{"formula": "Ni2Al3", "sg": "P-3m1", "case": "Mg migration by the vacancy mechanism, starting from Mg on Ni's site and a vacancy of Ni, whose lowest pair has Mg moved to Al's site", "xc": "PBEsol on r2SCAN geometries", "remark": "not checked against measurements; the host rearranges differently round the pair and the lone vacancy", "vacancy–solute binding energy, positive for attraction [eV]": 0.48}
{"formula": "low-cristobalite SiO2(101) carrying 4.9 single silanol (≡Si–OH) sites per nm²", "case": "etch step (*O)3SiF + HCl(g) + H2O(g) → (*O)2SiClF + *OH + H2O(g) (HCl breaking the Si-O back bond, with H2O as the proton's relay), 1.63 nm² slab model", "xc": "HSE06-D3(BJ)//r2SCAN+rVV10 with a CCSD(T) cluster correction", "remark": "not checked against measurements; a proton is already shared or passed in the adsorbed state", "energy of co-adsorption of both molecules prior to reaction (exothermic negative) [eV]": -1.11}
{"formula": "Si-Br hydrolysis of Si(SiH3)3-Br by H2O (halogen-etched Si cluster model, aqueous)", "case": "no extra explicit waters, [etchant] = 1 mol/L, direct path with no adduct formed", "xc": "PBE0-D3(BJ)/SMD//B3LYP-D4", "remark": "this method missed its lab check; the change with temperature is unreliable; rough, as its top isn't a saddle", "log10 of the Eyring rate constant per bond (s⁻¹) in pure water at 80 °C": -4.7, "log10 of the Eyring rate constant per bond (s⁻¹) in pure water at 160 °C": -2.2}
{"formula": "surface reaction NH3* → NH2* + H* over Ru(10-15) at a Me-amd coverage of 2.4 per nm²", "case": "1.69 nm² cell, Me-amd: N,N'-dimethylacetamidinate", "xc": "RPBE//rev-vdW-DF2", "remark": "not checked against measurements", "ΔE of reaction with adsorbates at infinite separation [eV]": -0.12}